First-principles data

rhombohedral Zn2WGeO6 (R3) / PET-OMAD-S (machine-learned potential) / C44 41.40 GPa
cubic Rh-Al compound RhAl3 (Pm-3m) / optB88-vdW / frequency of the lowest Γ-point optical mode (negative values denote imaginary frequencies) 117.4 cm^-1
tetragonal ordered Mg0.2Cd0.8Se0.4Te0.6 (I-4m2), +0.75% uniaxial strain along [110] / LDA / directional harmonic mean hole mass ⟨1/mh*⟩⁻¹ 0.186 m_e / energy difference ΔE with respect to the unstrained lattice 0.152 meV/atom / uniaxial tensile stress (negative in compression) 0.214 GPa
Mg2GeSnO6 (R3) / r2SCAN / directional harmonic mean hole mass ⟨1/mh*⟩⁻¹ 1.859 m_e
Sb2GaP2As (Imm2) / PBEsol (remark: without LO-TO splitting) / highest optical phonon frequency at Γ 231 cm^-1
B2 MgPd, +2% uniaxial strain along [001] / PET-MAD-S 1.6 (machine-learned potential) / energy difference ΔE with respect to the unstrained lattice 0.424 meV/atom / uniaxial tensile stress (negative in compression) 0.462 GPa
trigonal ordered Ge0.75Si0.25 (P3m1), -1.5% uniaxial strain along [0001], other dimensions held / LDA / frequency of the lowest Γ-point optical mode (negative values denote imaginary frequencies) 53.29 cm^-1
monoclinic Hf-Au-Cu-Al compound Hf4AuCuAl6 (C2/m), +0.5% biaxial strain in the (001) plane / PBEsol / N(E) within ~0.4 eV of EF 0.649 states/eV per atom / energy difference ΔE with respect to the unstrained lattice 0.722 meV/atom / average in-plane stress (tensile positive) 1.451 GPa
tetragonal ordered Hf0.5Zr0.25Ti0.25S2 (P-42m) / HSE03 / calculated E_gap 1.3 eV
orthorhombic CrMoN2 (chromium molybdenum nitride) (Pmm2) / rSCAN (remark: doubtful: it includes the strain energy of another functional's geometry) / ΔHf -0.4 eV atom⁻¹
monoclinic TiTaGeSi3 (C2) / SevenNet-l3i5 (machine-learned potential) / bulk modulus B 146 GPa
BaHCl (P63/mmc) / PBE (remark: without LO-TO splitting) / highest optical phonon frequency at Γ 894 cm^-1
monoclinic Ti-Mo-Cu compound Ti2Mo9Cu (C2/m) / EAM (force field) (remark: without LO-TO splitting) / highest optical phonon frequency at Γ 309 cm^-1
Ta8C5 (R-3m) / AM05 / calculated E_gap 0.0 eV
CdSnO2 (P4mm), at 0.5 GPa / rev-vdW-DF2 / frequency of the lowest Γ-point optical mode (negative values denote imaginary frequencies) 111.8 cm^-1
WMoBi2I2 (P-6m2) / r2SCAN (remark: doubtful: it includes the strain energy of another functional's geometry) / ΔHf 0.6 eV atom⁻¹
ZnSnO3 (P2/c), -3% biaxial strain in the (001) plane / PBE / a-axis length 7.734 Å / cell parameter along the b axis 5.139 Å / cell length c 5.645 Å / ρ 6.872 g/cm3 / mean NN distance 2.019 Å / smallest first-neighbour distance of zinc 2.000 Å
TiTaC2 (Pmmn) / PBEsol / N(E) within ~0.2 eV of EF 0.298 states/eV per atom
monoclinic ordered Ga0.6Al0.4As0.2Sb0.8 (Cm) / PBEsol / a-axis length 14.16 Å / cell parameter along the b axis 4.283 Å / cell length c 10.46 Å / ρ 4.965 g/cm3 / mean NN distance 2.578 Å / cell angle beta (conventional cell) 119.6 deg
In5GaN6 (R3) / SevenNet-l3i5 (machine-learned potential) / ΔHf 0.0 eV atom⁻¹
La2CoSiO6 (P4/mmm) / MACE-MPA-0 (machine-learned potential) / frequency of the lowest Γ-point optical mode (negative values denote imaginary frequencies) -164.7 cm^-1
rhombohedral TiSi4C5 (R3m), -1% biaxial strain in the (0001) plane / PBEsol / strain component in the direction normal to (0001) 0.335 %
wurtzite zinc oxide, +1.5% uniaxial strain along [11-20], other dimensions held / PBEsol / mean NN distance 1.979 Å / smallest first-neighbour distance of oxygen 1.979 Å / largest O–ligand distance in the first coordination shell 1.986 Å
rhombohedral ordered HgS0.2Se0.8 (R3m) / SCAN / mean atomic volume 28 Å3/atom